Calculated properties

When the (110) face of RhCuGa<sub>2</sub> in Cmme is calculated with RPBE (remark: on (110), nearest to Rh), the RPBE activation energy for H<sub>2</sub> dissociation from the gas phase is 0.25 eV. When W12Po2Se11S11 in P3 is calculated with DFT-HSE06, the theoretical band gap is 1.00 eV. When VSiSe3 in R-3 is calculated with r2SCAN+rVV10, the formation energy is -0.72 eV atom⁻¹. We ran r2SCAN0 on CaLu<sub>5</sub>Sc<sub>5</sub>SiO<sub>18</sub> in Cm and found that its theoretical band gap is 5.95 eV. We ran r2SCAN+rVV10 on the (11-22) face of RaPt<sub>2</sub> in P6/mmm and found that its E<sub>vac</sub> − E<sub>F</sub> is 3.59 eV. When Ba<sub>6</sub>Pb<sub>2</sub>Ti<sub>3</sub>SnO<sub>18</sub> in Cm is calculated with DFT-r2SCAN, the atomic volume is 14.1 A^3/atom. We ran DFT-HSE06 on Sr2TeS in R-3m and found that its theoretical band gap is 2.41 eV. When Tl8RuP7O16F16 in Amm2 is calculated with r2SCAN+rVV10, the total magnetic moment per atom is 0.06 Bohr magnetons per atom. We ran DFT-r2SCAN on Mo2S7 in P3m1 and found that its r2SCAN-calculated ε<sub>inf</sub> is 9.50. When Mg<sub>3</sub>Pt<sub>7</sub>Au<sub>4</sub> in Cmmm is calculated with DFT-r2SCAN, the atomic volume is 15.9 A^3/atom. When W<sub>11</sub>TeO<sub>36</sub> in P4mm is calculated with DFT-HSE06, the density is 6.87 g/cm³. We ran DFT-HSE06 on Zn15Pb2Ge15As32 in P-4 (no spin) and found that its formation energy is -0.18 eV atom⁻¹.